Simulation summary

Q: What does hybrid DFT (HSE06) give for a (100) film of Zr2Nb (about 8 Å thick, with Mo for the outermost Nb)?
A: The mean density of states in a window of roughly ±0.2 eV centred on E_F is 0.780 states/eV per atom.

Q: What does optB88-vdW give for CrRu3 (Pmmn)?
A: The mean density of states in a window of roughly ±0.2 eV centred on E_F is 1.005 states/eV per atom.

Q: What does vdW-DF2 give for Ti4NbGa3 (I4/mmm)?
A: The mean density of states in a window of roughly ±0.2 eV centred on E_F is 0.506 states/eV per atom.

Q: What does DFT-PBEsol give for Pt2NiAg (R-3m)?
A: The mean density of states in a window of roughly ±0.2 eV centred on E_F is 1.173 states/eV per atom, the Fermi-surface average of v_F is 3.206 10⁵ m/s, the near-E_F spin polarization is -62.03 %, the polycrystalline shear modulus in the Voigt-Reuss-Hill approximation is 73.08 GPa, the VRH Young's modulus is 197.2 GPa and the elastic stiffness c11 is 361.8 GPa.

Task: estimate the hybrid DFT (HSE06) result for orthorhombic Co2Si(110) (5.8 Å film).
Answer: mean density of states in a window of roughly ±0.2 eV centred on E_F 0.106 states/eV per atom, near-E_F spin polarization 86.24 % and largest atomic spin magnetic moment 1.972 μB

Q: What does HSE12s give for a thin (100)-oriented layer of CeCu2Si2 (about 8 Å thick, with La for the outermost Ce)?
A: The mean density of states in a window of roughly ±0.2 eV centred on E_F is 0.403 states/eV per atom.

Task: estimate the DFT (r2SCAN) result for Co2CuSn4(10-11) (R-3m) (10.5 Å film).
Answer: mean density of states in a window of roughly ±0.2 eV centred on E_F 0.787 states/eV per atom

Task: estimate the HSE12s result for Co3Zn(11-20) (P-6m2) (7.5 Å film) (remark: doubtful: the cells may be in different spin or electronic states, so their differences needn't come from the stated change).
Answer: mean density of states in a window of roughly ±0.2 eV centred on E_F 0.176 states/eV per atom, near-E_F spin polarization 38.08 % and largest atomic spin magnetic moment 2.354 μB

Q: What does DFT-PBEsol give for Pu(010) (Fddd) (9.7 Å film)?
A: The mean density of states in a window of roughly ±0.2 eV centred on E_F is 2.749 states/eV per atom.

Task: estimate the DFT (LDA) result for a thin (111)-oriented layer of Mg3Ga (about 12 Å thick) (remark: doubtful).
Answer: mean density of states in a window of roughly ±0.2 eV centred on E_F 0.406 states/eV per atom

Task: estimate the MS-B86bl result for Cu2SnTe3(010) (Imm2) (6.4 Å film).
Answer: mean density of states in a window of roughly ±0.2 eV centred on E_F 0.095 states/eV per atom

Q: What does DFT (LDA) give for the (10-11) surface of Hf3N2 (R-3c) (9.1 Å film)?
A: The mean density of states in a window of roughly ±0.2 eV centred on E_F is 0.511 states/eV per atom.

Q: What does hybrid DFT (HSE06) give for Ru5RhPt2 (P3m1)?
A: The mean density of states in a window of roughly ±0.2 eV centred on E_F is 0.803 states/eV per atom.

Task: estimate the DFT (r2SCAN) result for Sc4ZrZn(110) (P4/mmm) (6.8 Å film).
Answer: mean density of states in a window of roughly ±0.2 eV centred on E_F 1.823 states/eV per atom

Q: What does DFT (r2SCAN) give for a thin (100)-oriented layer of Pd2In3 (about 11 Å thick, with Mg for the outermost In)?
A: The mean density of states in a window of roughly ±0.2 eV centred on E_F is 0.360 states/eV per atom.

Q: What does r2SCAN+SOC give for TiFe2In (P4/mmm) (remark: doubtful)?
A: The mean density of states in a window of roughly ±0.2 eV centred on E_F is 0.798 states/eV per atom, the largest atomic spin magnetic moment is 2.237 μB and the max. abs. orbital moment on a single atom is 0.073 μB.

Q: What does optPBE-vdW give for the (010) surface of Ca3Sc2HfAs6 (C2/m) (5.9 Å film)?
A: The mean density of states in a window of roughly ±0.2 eV centred on E_F is 0.560 states/eV per atom.

Q: What does r2SCAN+SOC give for the (010) surface of Hf2ZrTiN2 (Amm2) (3.7 Å film)?
A: The mean density of states in a window of roughly ±0.2 eV centred on E_F is 0.884 states/eV per atom.

Q: What does DFT-PBEsol give for Co2NiCu2 (I4mm)?
A: The mean density of states in a window of roughly ±0.2 eV centred on E_F is 0.953 states/eV per atom, the near-E_F spin polarization is -65.19 %, the polycrystalline shear modulus in the Voigt-Reuss-Hill approximation is 86.45 GPa, the VRH Young's modulus is 227.2 GPa, the elastic stiffness c11 is 352.5 GPa and the elastic stiffness c12 is 102.7 GPa.

Task: estimate the DFT-PBEsol result for Ru5Rh(10-10) (R32) (6.7 Å film).
Answer: mean density of states in a window of roughly ±0.2 eV centred on E_F 1.360 states/eV per atom

Task: estimate the DFT-PBEsol result for the (100) surface of AuSnBi2 (Pmmn) (3.9 Å film) (remark: doubtful).
Answer: mean density of states in a window of roughly ±0.2 eV centred on E_F 0.469 states/eV per atom

Task: estimate the DFT-PBEsol result for the (110) surface of Ta2Pd3 (I4/mmm) (6.0 Å film).
Answer: mean density of states in a window of roughly ±0.2 eV centred on E_F 0.831 states/eV per atom

Task: estimate the DFT (r2SCAN) result for a thin (110)-oriented layer of Zr2FeIn (about 9 Å thick (on the ordered crystal's own axes), with Sn for the outermost In).
Answer: mean density of states in a window of roughly ±0.2 eV centred on E_F 0.601 states/eV per atom

Task: estimate the HSEsol result for NiAg2Cu4(11-20) (R3m) (6.6 Å film).
Answer: mean density of states in a window of roughly ±0.2 eV centred on E_F 0.249 states/eV per atom, near-E_F spin polarization 7.30 % and largest atomic spin magnetic moment 0.971 μB